Computed values

With r2SCAN + SOC, we obtain for valence-band holes in cubic W<sub>2</sub>HfO<sub>8</sub> (remark: The holes are so heavy that they may hop rather than move in bands, which the calculation assumes) a S at carrier concentration 1e+18 cm⁻³ and T = 900 K of 817 μV/K, a S at carrier concentration 1e+19 cm⁻³ and T = 900 K of 619 μV/K, a S at carrier concentration 1e+20 cm⁻³ and T = 900 K of 420 μV/K and a S at carrier concentration 1e+21 cm⁻³ and T = 900 K of 218 μV/K.
With r2SCAN meta-GGA, we obtain for InNb<sub>2</sub>C MAX phase a minimum niobium–carbon bond distance d<sub>min</sub> of 2.19 Å and a minimum niobium–indium bond distance d<sub>min</sub> of 3.04 Å.
Calculations on InGdBa<sub>3</sub>S<sub>6</sub> (R-3c) (at 600 K) with r2SCAN+rVV10 yield a 3rd-order/2nd-order force ratio in percent for thermal displacements with classical statistics of 25, a four-phonon scattering as a percentage of all scattering of heat-carrying phonons of 7 and a wave-like tunneling share of κ<sub>L</sub> in percent of 24.
Calculations on AlMnGe (Pnma) (at 300 K) with r2SCAN meta-GGA yield a lattice thermal conductivity (k<sub>L</sub>) of 3.7 W/mK, a lattice thermal conductivity without isotope scattering of 3.8 W/mK, a polycrystalline lattice thermal conductivity (100 nm grain size) of 3.0 W/mK, a lattice contribution to the thermal diffusivity of 1.4 mm²/s, an isochoric volumetric heat capacity of 2.64 MJ/(m³ K) and a heat-capacity-weighted anharmonic phonon linewidth as a percentage of frequency of 2.1.